Calculated properties

hydroxylated (111) surface of bixbyite-type In2O3 with a bridging OH coverage of 3.4 nm⁻², C atom (in C5H7O2; bonded to 3 H and C; one of 2 alike) of reacted acetylacetone (enol) (split into C5H7O2 (on In) and H (on O)), 0.56 nm⁻² coverage by PBEsol ΔSCF on r2SCAN+rVV10 geometries (remark: other products may be lower) => E_B(C 1s) (adsorbate-free surface E_vac = 0, calibrated to one experimental line) 289.35 eV
the aqueous conversion of [Cu(C5H8NO2)(H2O)4]⁺ (octahedral, doublet, ligand bound by 1 amine N and 1 carboxyl O) to [Cu(C5H8NO2)(H2O)3]⁺ (square pyramidal, doublet, ligand bound by 1 amine N and 1 carboxyl O), balanced by liquid water; ligand, in any protonation state: L-prolinate by PBE0-D3(BJ)/SMD//B3LYP-D4 with no outer waters (remark: not checked against measurements) => standard Gibbs free energy change at 25 °C -4.3 kJ mol⁻¹
interstitial hydrogen near the interfaces of Si3N4 with the two polar faces of Al0.25Ga0.75N, 2.0 Å into Al0.25Ga0.75N from interface 2, N face (000-1) of Al0.25Ga0.75N against Si3N4, bonded to 1 N at charge +1 and to 3 Al at charge -1 by r2SCAN (remark: one site in one model; the same calculation in HSE06 missed its lab check) => effective U for charge state 0 -2.38 eV
(0001) face of wurtzite-structure ZnO after hydroxylation, carrying 5.6 OH bridges per nm², surface Zn atom (bonded to 4 O; 1.3 Å below the adsorbate-free surface's top heavy atom; one of 3 alike) beside intact adsorbed Mo(CO)6, 0.92 nm⁻² coverage by r2SCAN ΔSCF on r2SCAN+rVV10 geometries (remark: its lab check passed, but had no case like this; the slab has an unscreened polarization field; the slab's own field lowers the top's lines by roughly 0.2 eV against the substrate's; its calibration, in a metal, may not carry over; a bond of the surface opens) => E_B(Zn 2p3/2) (adsorbate-free surface E_vac = 0, calibrated to one experimental line) 1024.44 eV
gaseous Ru(PF3)5⁺, doublet, cation of: pentakis(trifluorophosphine)ruthenium by ωB97X-D3(BJ) => Ru Hirshfeld charge 0.00 e, least positive Hirshfeld charge on one trifluorophosphine ligand 0.16 e, most positive Hirshfeld charge on one trifluorophosphine ligand 0.21 e, Hirshfeld spin population on the Ru atom 0.60, lowest Hirshfeld spin population on one trifluorophosphine ligand 0.07, highest Hirshfeld spin population on one trifluorophosphine ligand 0.09
β-Ga2O3, substitutional vanadium on the Ga site, gallium site having 6 oxygen neighbours, mean distance 2.00 Å, excess of spin-up over spin-down worth 0 μB at charge +2 and 1 μB at charge +1, charge +2 relaxed to a metastable form by DD-r2SCAN (remark: the host also self-traps holes; such values missed their lab check) => vertical emission energy for radiative hole capture at charge state +1 0.20 eV, vertical valence-band-to-defect transition energy, initial charge +2 2.73 eV
amorphous In-Zn-O with In:Zn = 1:2, O atom (bonded to 2 In and 2 Zn at 1.95 to 2.28 Å), quenched sample no. 7, free of defects by r2SCAN (remark: such values missed their lab check; a learned potential made the glass; the sign means little, as η is near 1) => ¹⁷O quadrupolar coupling constant C_Q -3.01 MHz, η (EFG) 0.91
clean GaN(10-10) surface, C atom (in CH3AlCl; bonded to 3 H and Al) of reacted AlMe2Cl (split into CH3AlCl (on Ga and N) and CH3 (on Ga)), 1.01 nm⁻² coverage by r2SCAN ΔSCF on r2SCAN+rVV10 geometries (remark: not checked against measurements; other products may be lower) => C 1s CLS (reference: C bonded to 3 H and Al in AlMe2Cl gas) -1.50 eV, carbon 1s initial-state core-level shift relative to C bonded to 3 H and Al in gaseous AlMe2Cl -0.12 eV, screening (final-state) component of the C 1s XPS shift relative to C bonded to 3 H and Al in free Me2AlCl molecules -1.38 eV
non-crystalline In–Ga–Zn oxide with [In]:[Ga]:[Zn] = 1:1:4, random atom, without defects by HSE06 ΔSCF on r2SCAN geometries (remark: not checked against measurements; a learned potential made the glass) => O 1s XPS binding-energy shift from the element's average in the defect-free film (mean over the 3 sites with a bonding environment of 1 In, 2 Ga and 1 Zn) 0.31 eV, O 1s XPS binding-energy shift from the element's average in the defect-free film (mean over the 6 sites with a bonding environment of 1 In, 1 Ga and 1 Zn) -0.07 eV, O 1s XPS binding-energy shift from the element's average in the defect-free film (mean over the 4 sites with a bonding environment of 1 In, 1 Ga and 2 Zn) 0.20 eV, mean Zn 2p core-level binding-energy shift over 12 sites (relative to the Zn mean in the defect-free film) 0.00 eV
non-crystalline In–Ga–Zn oxide with [In]:[Ga]:[Zn] = 1:1:2, In atom (with a share of the trapped electrons; neighbours O at 2.11, 2.14, 2.29 and 2.30 Å; nearest metal Ga at 2.67 Å; 1.62 Å from the defect) at an O vacancy (charge 0; the missing O was bonded to 1 In, 1 Ga and 2 Zn; nearest metals Ga at 1.6 Å, In at 1.6 Å, Zn at 2.7 Å, Zn at 2.9 Å and Ga at 3.1 Å) by LAK ΔSCF on r2SCAN geometries (remark: not checked against measurements; a learned potential made the glass) => ΔBE(In 3d) relative to the In mean in the defect-free film -0.22 eV
SiFCH3(a) → SiCH3(a) + F(a) step on the C49-TiSi2(021) slab terminated by Si (bulk cell with a < c < b) by harmonic transition-state theory on RPBE//rev-vdW-DF2 => log10(k_1/s⁻¹), forward step, T = 200 °C 5.9, log10(k_1/s⁻¹), forward step, T = 300 °C 7.1, log10(k_1/s⁻¹), forward step, T = 400 °C 7.9, log₁₀(k_−1/s⁻¹), reverse step, per site with θ = 1 for each reacting adsorbate, T = 300 °C 6.1
a free-standing (100) film of 2 cation layers cut from antipolar orthorhombic (Pbca) Hf0.5Zr0.5O2, indexed on a 10.0 × 5.2 × 5.1 Å cell, Hf and Zr in alternate planes, bare by r2SCAN+rVV10 (remark: not checked against measurements; it may have no barrier to the lower form; only metastable) => surface formation energy (mean of both faces) 2.06 J/m2, energy above the bulk monoclinic (P21/c) polymorph 1724.7 meV per cation, relative energy (vs. this slab's lowest-energy structure found) 340 meV per cation, absolute vacuum-level difference between the two surfaces 0.00 eV